First-principles data

PBEsol gives AgNa7O4 (R-3m) a calculated direct gap E_g,dir of 1.011 eV.
r²SCAN predicts that HfGeO4 (I-4m2) has a formation energy per atom of -2.77 eV/atom.
optB86b-vdW gives InAlN2 (P3m1) (keeping the GaAlN2 lattice) a direction-averaged hole mass m_h (harmonic mean) of 0.606 m_0.
r²SCAN predicts that Co3NiSi8 (C2/m) (uniaxial [010] strain of +1%, laterally clamped) has a density of states within about 0.4 eV of the Fermi energy of 0.266 states/eV per atom, a strain energy of 1.246 meV/atom and a uniaxial stress (tension positive) of 3.149 GPa.
SevenNet-l3i5 (machine-learned potential) gives HfWMo2N4 (C2/m) an average volume per atom of 10.7 A^3/atom.
PBE predicts that Li5AgO2S (P4/mmm) has a direction-averaged hole mass m_h (harmonic mean) of 1.150 m_0.
PBE predicts that TaNb4N5 (R-3m) has an average volume per atom of 10.8 A^3/atom.
PBEsol predicts that rock-salt ScS (Fm-3m) (+2% biaxial strain in the (001) plane, other dimensions held) has a density of states within about 0.2 eV of the Fermi energy of 0.538 states/eV per atom, an average v_F of 7.118 10⁵ m/s, a strain energy of 11.23 meV/atom and a mean in-plane stress (negative in compression) of 5.196 GPa.